According to DD-RSH-CAM, a Ti_Bi center in BiSbTe3 [P2/m] (chemically ordered alloy) has a shortest Ti–Te bond length, q = 0 of 2.86 angstrom, an off-center displacement of Ti (charge state 0) of 0.25 angstrom, a shortest Ti–Te bond length, q = -1 of 2.94 angstrom and an off-center displacement of Ti (charge state -1) of 0.19 angstrom.